bare Ir(111), surface Ir atom (bonded to 9 Ir, and to Mo of the adsorbate; level with the adsorbate-free surface's top heavy atom) beside intact adsorbed MoCl5, coverage 0.98 per nm² by RPBE ΔSCF on r2SCAN+rVV10 geometries (remark: its lab check passed, but had no case like this; may be in another magnetic state) -> E_B(Ir 4f7/2) (E_F = 0, calibrated to one experimental line) 60.45 eV, Ir 4f7/2 core-level shift with respect to the substrate line -0.36 eV